Computed values

AlNiHfLi [F$\bar{4}$3m, No. 216] | DFT (r2SCAN) | E$_{coh}$ with spin-orbit coupling 4.44 eV/atom
PtHfMg$_2$ [F$\bar{4}$3m, No. 216] | DFT (r2SCAN) | E$_{coh}$ with spin-orbit coupling 4.22 eV/atom
K$_3$IrC$_6$N$_6$ [Pbcn, No. 60] | DFT (r2SCAN) | E$_{coh}$ with spin-orbit coupling 5.52 eV/atom
PtNi$_3$Ca$_2$ [R$\bar{3}$m, No. 166] | DFT (r2SCAN) | E$_{coh}$ with spin-orbit coupling 4.24 eV/atom
HfCr$_2$Na$_2$S$_6$ [C2/m, No. 12] | DFT (r2SCAN) | E$_{coh}$ with spin-orbit coupling 4.41 eV/atom
HfZn$_2$F$_8$ [C2/m, No. 12] | DFT (r2SCAN) | E$_{coh}$ with spin-orbit coupling 4.65 eV/atom
Al$_2$Ir$_2$NbTaLi$_2$ [P$\bar{4}$m2, No. 115] | DFT (r2SCAN) | E$_{coh}$ with spin-orbit coupling 5.38 eV/atom
PtLa$_2$CaO$_6$ [P2$_1$/c, No. 14] | DFT (r2SCAN) | E$_{coh}$ with spin-orbit coupling 5.99 eV/atom
Hf$_2$K$_2$O$_5$ [Pnna, No. 52] | DFT (r2SCAN) | E$_{coh}$ with spin-orbit coupling 6.22 eV/atom
KTaP$_2$O$_8$ [P$\bar{3}$, No. 147] | DFT (r2SCAN) | E$_{coh}$ with spin-orbit coupling 5.82 eV/atom
OsKOCl$_4$ [C2/m, No. 12] | r2SCAN+rVV10 | E$_{coh}$ with spin-orbit coupling 3.74 eV/atom
C9H17Cl4N3O5Pt [P-1] | r2SCAN+rVV10 | E$_{coh}$ with spin-orbit coupling 4.25 eV/atom
WNbCa$_2$N$_5$ [Cmc2$_1$, No. 36] | DFT (r2SCAN) | E$_{coh}$ with spin-orbit coupling 5.79 eV/atom
W$_6$AlK$_5$O$_{22}$ [C2, No. 5] | DFT (r2SCAN) | E$_{coh}$ with spin-orbit coupling 5.84 eV/atom
Hf$_3$K$_2$OF$_{12}$ [R$\bar{3}$m, No. 166] | DFT (r2SCAN) | E$_{coh}$ with spin-orbit coupling 5.75 eV/atom
PtBeF$_6$ [R$\bar{3}$, No. 148] | DFT (r2SCAN) | E$_{coh}$ with spin-orbit coupling 3.96 eV/atom
C$_{10}$H$_{14}$B$_2$Cl$_4$N$_2$O$_4$Pt [P$\bar{1}$, No. 2] | r2SCAN+rVV10 | E$_{coh}$ with spin-orbit coupling 4.74 eV/atom
Ta$_2$Ca$_2$O$_7$ [Cmc2$_1$, No. 36] | DFT (r2SCAN) | E$_{coh}$ with spin-orbit coupling 6.86 eV/atom
RbPtS$_2$O$_8$ [P$\bar{1}$, No. 2] | DFT (r2SCAN) | E$_{coh}$ with spin-orbit coupling 4.22 eV/atom
PtP2S6 [R3] | r2SCAN+rVV10 | E$_{coh}$ with spin-orbit coupling 3.74 eV/atom
PtKRbS$_2$ [Imm2, No. 44] | r2SCAN+rVV10 | E$_{coh}$ with spin-orbit coupling 3.78 eV/atom
TaLi$_6$NaO$_6$ [R$\bar{3}$m, No. 166] | DFT (r2SCAN) | E$_{coh}$ with spin-orbit coupling 4.86 eV/atom
HfScLiO$_4$ [Imma, No. 74] | DFT (r2SCAN) | E$_{coh}$ with spin-orbit coupling 6.69 eV/atom
C$_{12}$H$_{12}$Cl$_2$N$_2$Pt [C2/c, No. 15] | r2SCAN+rVV10 | E$_{coh}$ with spin-orbit coupling 4.91 eV/atom
Ta$_2$CaO$_6$ [P4$_2$/mnm, No. 136] | DFT (r2SCAN) | E$_{coh}$ with spin-orbit coupling 7.01 eV/atom
OsLaN$_3$ [P2$_1$/c, No. 14] | DFT (r2SCAN) | E$_{coh}$ with spin-orbit coupling 5.71 eV/atom
Ta$_2$K$_3$S$_{11}$ [C2/c, No. 15] | r2SCAN+rVV10 | E$_{coh}$ with spin-orbit coupling 4.26 eV/atom
C$_{12}$H$_{20}$Cl$_2$PtS$_2$ [P2$_1$/c, No. 14] | r2SCAN+rVV10 | E$_{coh}$ with spin-orbit coupling 4.33 eV/atom
Ta$_2$NaRbO$_6$ [P4/mmm, No. 123] | DFT (r2SCAN) | E$_{coh}$ with spin-orbit coupling 6.24 eV/atom
C$_{18}$H$_{20}$N$_8$O$_2$Pt [P$\bar{1}$, No. 2] | r2SCAN+rVV10 | E$_{coh}$ with spin-orbit coupling 4.91 eV/atom
HfTa(PO4)3 [R3c] | DFT (r2SCAN) | E$_{coh}$ with spin-orbit coupling 6.26 eV/atom
Os$_2$ZnO$_6$ [P4$_2$/mnm, No. 136] | DFT (r2SCAN) | E$_{coh}$ with spin-orbit coupling 5.03 eV/atom